First-principles data

formula  space group  case  method  remark  result
CoNiFeCu  Pmn21  2 + 2 superlattice  EAM (force field)  -  Hill-averaged shear modulus G_H 55.85 GPa; E_VRH 147.8 GPa; Poisson's ratio ν_H in the Hill approximation 0.323; polycrystalline P-wave velocity 4.976 km/s; shear sound speed (polycrystalline) 2.546 km/s; Debye temperature derived from elastic moduli 377.1 K
LiMgIr4Sn4 intermetallic  Pmm2  1 + 1 superlattice  MACE-MPA-0 (machine-learned potential)  -  Hill-averaged shear modulus G_H 42.55 GPa; E_VRH 114.0 GPa; maximum zone-centre vibrational frequency of the computational cell 378.5 cm-1; Poisson's ratio ν_H in the Hill approximation 0.340; polycrystalline P-wave velocity 3.942 km/s; shear sound speed (polycrystalline) 1.941 km/s
NbNiPt intermetallic  Pmmn  2 + 2 superlattice  SevenNet-0 (machine-learned potential)  -  Hill-averaged shear modulus G_H 52.12 GPa; E_VRH 144.9 GPa; Poisson's ratio ν_H in the Hill approximation 0.391; polycrystalline P-wave velocity 4.708 km/s; shear sound speed (polycrystalline) 1.995 km/s; Debye temperature derived from elastic moduli 274.4 K
AlAg intermetallic  P-3m1  2 + 2 superlattice  EAM (force field)  doubtful: it relaxed to a cell whose proportions differ from the given one's by over 8%  Hill-averaged shear modulus G_H 27.90 GPa; E_VRH 76.12 GPa; Poisson's ratio ν_H in the Hill approximation 0.364; polycrystalline P-wave velocity 4.452 km/s; shear sound speed (polycrystalline) 2.057 km/s; Debye temperature derived from elastic moduli 268.4 K
Hf2OsIn3 intermetallic  P63/mmc  -  PET-OMAD-S (machine-learned potential)  -  Hill-averaged shear modulus G_H 59.25 GPa; E_VRH 155.5 GPa; C11 196.9 GPa; C12 117.3 GPa; C13 94.07 GPa; C33 237.4 GPa
NbSeSH  R3m  2 + 2 superlattice  rVV10  -  Hill-averaged shear modulus G_H 32.13 GPa; E_VRH 80.80 GPa; C11 197.9 GPa; C12 62.13 GPa; C13 13.26 GPa; C33 50.70 GPa
NbWFe2Co8  P-4m2  1 + 1 superlattice  PET-OMat-S (machine-learned potential)  -  Hill-averaged shear modulus G_H 72.24 GPa; E_VRH 189.9 GPa; Poisson's ratio ν_H in the Hill approximation 0.314; polycrystalline P-wave velocity 5.178 km/s; shear sound speed (polycrystalline) 2.694 km/s; Debye temperature derived from elastic moduli 392.5 K
palladium platinum silicide PdPtSi  P4/nmm  1 + 1 superlattice  PET-OMat-S (machine-learned potential)  -  Hill-averaged shear modulus G_H 43.98 GPa; E_VRH 121.6 GPa; Poisson's ratio ν_H in the Hill approximation 0.382; polycrystalline P-wave velocity 4.462 km/s; shear sound speed (polycrystalline) 1.947 km/s; Debye temperature derived from elastic moduli 261.3 K
Li2RuIrNi2Ga2  P-4m2  1 + 1 superlattice  SevenNet-l3i5 (machine-learned potential)  -  Hill-averaged shear modulus G_H 51.05 GPa; E_VRH 139.3 GPa; Poisson's ratio ν_H in the Hill approximation 0.364; polycrystalline P-wave velocity 5.055 km/s; shear sound speed (polycrystalline) 2.335 km/s; Debye temperature derived from elastic moduli 337.4 K
SrPbH2O2ClBr  P3m1  1 + 1 superlattice  MACE-MPA-0 (machine-learned potential)  -  Hill-averaged shear modulus G_H 14.07 GPa; E_VRH 37.48 GPa; C11 60.73 GPa; C12 27.43 GPa; C13 24.93 GPa; C33 58.54 GPa
zinc gallium oxide Zn2Ga2O5  R3m  -  MACE-MPA-0 (machine-learned potential)  -  Hill-averaged shear modulus G_H 46.49 GPa; E_VRH 126.8 GPa; C11 217.7 GPa; C12 150.0 GPa; C13 99.60 GPa; C33 262.0 GPa
niobium sulfide Nb2S3  P21/m  -  PET-MAD-S 1.6 (machine-learned potential)  -  Hill-averaged shear modulus G_H 40.98 GPa; E_VRH 106.3 GPa; maximum zone-centre vibrational frequency of the computational cell 408.9 cm-1; Poisson's ratio ν_H in the Hill approximation 0.297; polycrystalline P-wave velocity 5.252 km/s; shear sound speed (polycrystalline) 2.823 km/s